Computed values

Ti₃Ir₃Al₂ (R3m); GGA-PBEsol; volume 14.3 Å³/atom
ZrTeSe (P3m1); HSE; magnetic moment 0.00 μB/atom
zircon-type LuVO₄(100) surface; r²SCAN; ionization potential 7.68 eV
Y15CoSe16S16 (P1); r²SCAN; largest atomic moment 2.61 μB; magnetisation 0.00 T; lead of parallel spins over the best other order -1 meV per magnetic atom
PtPb₂ (I4/mcm); GGA-PBEsol; shear modulus 19 GPa; Young's modulus 53 GPa
Cu2ZnSiTe2S2 (C2); r²SCAN; electronic permittivity by r2SCAN 8.79
Y₂ZnAl₃ (R-3m), face: (0 2 1); r²SCAN; surface energy of the lowest termination of (021) 1.33 J/m²
KCuPdS5 (P21/m); r²SCAN+rVV10; magnetic moment 0.00 μB/atom
Ba₄AuSi₃ (Pmm2); r²SCAN; magnetic moment 0.00 μB/atom
Sc3SiS2 (C2/m); r²SCAN; mean surface energy of the equilibrium shape 0.72 J/m²; flatness of the equilibrium shape 1; elongation of the equilibrium shape 1.01; sphericity of the equilibrium shape 0.81; formation energy of a 5 nm particle -1.569 eV per atom
TiTaC₂ (R-3m); r²SCAN; elongation of the equilibrium shape 1; flatness of the equilibrium shape 1; share of the equilibrium shape on its main form of face 100 %; mean surface energy of the equilibrium shape 1.70 J/m²; formation energy of a 5 nm particle -0.728 eV per atom; sphericity of the equilibrium shape 0.81
ScSeS(201) surface (C2/m); band alignment in G0W0 (on r²SCAN's bands); ionisation energy by G0W0 7.47 eV; electron affinity by G0W0 at the most stable face 5.46 eV
LaMnSbO₆ (P312); r²SCANh; calculated least direct gap 4.13 eV; density 5.80 g/cm³; energy above competing phases -42 meV/atom
Ag₂MgSiSe₂S₂ (C2); r²SCAN; bulk modulus 57 GPa
NaCaSiO₃(OH) (P2₁); G0W0 from r²SCAN; calculated band gap by G0W0 7.81 eV
Zr₄BN₂ (C2/m); r²SCAN+rVV10; mean surface energy of the equilibrium shape 2.05 J/m²; share of the equilibrium shape on its main form of face 44 %; flatness of the equilibrium shape 1.14; elongation of the equilibrium shape 1.03; sphericity of the equilibrium shape 0.88; formation energy of a 5 nm particle -1.124 eV per atom
Ca3MgTe4 (Pm-3m); r²SCAN+rVV10; calculated least direct gap 0.84 eV
V₂MnSi₆ (C222); r²SCAN; shear modulus 161 GPa; Young's modulus 373 GPa
NaBiSe2 (R-3m); r²SCAN; bulk modulus 38 GPa
Sm₃Au₃Bi₄(111) surface (I-43d); r²SCAN+rVV10 (remark: may be polar); surface energy 1.11 J/m2
Ba2PdCu (R3m); r²SCAN+rVV10; shear modulus 7 GPa; Young's modulus 18 GPa
YSbSe₃ (Pnma); HSE; calculated least direct gap 1.77 eV; calculated band gap with spin-orbit coupling 1.59 eV
NdPtGa₃ (I-4m2); r²SCAN+rVV10; formation energy -0.82 eV/atom
HfTaSe₄ (C2/m); r²SCAN+rVV10; bulk modulus 40 GPa
BiMnVO5 (P-1), neutral Mn vacancy; r²SCAN+U; change of the net moment by a vacancy 5 μB
In₂AlN₃ (Cmc2₁), Mg-on-In substitution; the study of a defect (r²SCAN, against HSE06's band edges, with one trapped carrier's self-interaction removed); defect's formation energy in mid-gap, under the growth that favours it 1.15 eV
PdGeSb(100) surface (P2₁/c); RPBE; surface energy 0.52 J/m2
Zr5NiSn3 (P63/mcm), (11-20) surface, no spin; GGA-PBEsol; surface energy 1.71 J/m2
Sc₁₇Ir₆ReO₃₆ (P1); r²SCAN; volume 11.7 Å³/atom
In3GaO6 (Ia-3); r²SCAN; hole self-trapping energy 0.329 eV; depth of the self-trapped hole's level 0.95 eV
BaSnF4 (P4/nmm); HSE06+D3; calculated band gap 4.42 eV
LuGaO3 (P63cm), (11-20) surface; r²SCAN; surface energy 1.03 J/m2